Calculated properties

delta′-strontium metasilicate (space group P2_1/c)
functional: HSE
theoretical least direct gap: 6.53 eV
theoretical band gap with spin-orbit coupling: 6.51 eV